Within r2SCAN+rVV10, rhombohedral Sc4PtNi2Sn (R-3m) (in the Sc4PtNi2Ga lattice) is found to have a DOS within ~0.2 eV of E_F of 0.629 states/eV per atom.

Within r2SCAN+D3(BJ), monoclinic C6H4O4 (P21/c) is found to have an E_f of -0.25 eV/atom.